Compound & Symmetry & Case & Functional & Remark & Valence band maximum below the vacuum level [eV] \\
\hline
ordered PbS₀.₅Te₀.₅(11-20) surface & R3m & film 6.4 angstroms in thickness & r2SCAN & - & 4.83 \\
Mo₂SSe₂Te & Cm & two-dimensional crystal, 2L & HSE06+D3 & doubtful & 5.76 \\
MgBeSe2 & Cm & (010) surface, 9.6 Å film & r2SCAN+D3(BJ)-ATM & - & 6.22 \\
Pt3TeSe5 & R3 & sheet, 1 layer & mBEEF & doubtful & 5.98 \\
CdHK₂Sb(100) surface & P2₁/m & film 7.1 angstroms in thickness & HSEsol & - & 2.23 \\
GeSi5 & Pmn21 & (010) surface, 11.6 Å film, hydrogen-capped & MS0 & - & 5.12 \\
BrCaHS(11-20) surface & P6₃mc & film 6.5 angstroms in thickness & LDA & - & 6.11 \\
Cd₄HgS₄Se(010) surface & Cm & film 6.2 angstroms in thickness & r2SCAN & - & 5.97 \\
Sc2GaAlN4 & C2/m & (010) surface, 4.6 Å film & LDA & - & 4.20 \\
Se₂Te & - & S_{Se} in a sheet, 1-in-24 replacement & HISS & - & 6.22 \\
AsGa₃P₂(010) surface & Cc & film 11.7 angstroms in thickness & r2SCAN+D4 & - & 5.40 \\
PbSnTe2 & R-3m & (11-20) surface, 11.2 Å film & r2SCAN & - & 4.46 \\
O₁₂Sc₆Te(10-11) surface & R-3 & film 11.8 angstroms in thickness & r2SCAN & - & 6.44 \\
Bi₂Li₄Sr(11-20) surface & R-3m & film 11.9 angstroms in thickness & HSE06 & - & 4.20 \\
ClKMoO₅P(100) surface & P4/nmm & film 12.9 angstroms in thickness & HISS & - & 7.58 \\
Al₃As₄In₂P(010) surface & Cm & film 6.1 angstroms in thickness & HSE12 & - & 5.83 \\
diantimony tritelluride & - & two-dimensional crystal & TASK & - & 5.02 \\
Cd₂Mg₂S₃Te(11-20) surface & P3m1 & film 4.2 angstroms in thickness & r2SCAN+D3(BJ) & - & 6.28 \\
AcPtI & - & Br substituting for I in a sheet, 25% Br & LDA & doubtful & 4.89 \\
MnO₄Ti(001) surface & P2/c & film 9.7 angstroms in thickness & r2SCAN & not the ground state & 6.95 \\
dipotassium tetrafluorozincate(100) surface & I4/mmm & film 10.2 angstroms in thickness & HISS & - & 7.96 \\
AlBN₂(010) surface & Pc & film 11.3 angstroms in thickness & r2SCAN+rVV10 & - & 5.23 \\
Cd₃Se₃TeZn(010) surface & Cm & film 6.4 angstroms in thickness & HISS & - & 6.50 \\
BiInS₂(010) surface & P2₁/m & film 11.1 angstroms in thickness & LDA & - & 5.25 \\
Al₃As₅B₂(100) surface & Imm2 & film 5.6 angstroms in thickness & HSE06 & - & 5.61 \\
GeHgSe(11-20) surface & P3m1 & film 3.9 angstroms in thickness & HSE06 & doubtful: this k-mesh is coarse for a metal & 5.22 \\
uranium difluoride dioxide & R-3m & two-dimensional crystal, 3L & r2SCAN & - & 9.14 \\
Th2S2SeH2 & - & Te substituting for Se in a sheet, 1 in 4 & HSE06 & - & 7.76 \\
ordered WS₁.₅Te₀.₅ & Cm & two-dimensional crystal, 2L & HSE06+D3(BJ) & doubtful & 6.16 \\
GeP & - & Si substituting for P in a sheet, 1 in 18 & HSEsol & doubtful & 5.81 \\
orthorhombic silver indium disulfide(100) surface & - & film 10.5 angstroms in thickness & r2SCAN+D4 & - & 5.91 \\
barium fluosilicate(11-20) surface & R-3m & film 10.8 angstroms in thickness & PBEsol & - & 8.73 \\